Computed values

Compound	System	Theory	Remark	IP [eV]
NbWReS₆	freestanding sheet	HSE06@PBE	-	6.0
SnGeBi4Te8	sheet, +2% uniaxial strain along a shortest lattice vector, other dimensions held	PBEsol	-	5.0
GeSb₂Se₄	freestanding sheet	LDA	doubtful	4.9
MoSe₂	freestanding sheet	HSE03	-	5.6
AlN	freestanding sheet, both in-plane lattice constants changed by +0.8%	HSE06	-	6.1
GeTe	freestanding sheet	LDA	-	4.3
GeS₂	freestanding sheet	r2SCAN	-	5.9
GaAlTe2	sheet	PBEsol+SOC	doubtful	5.2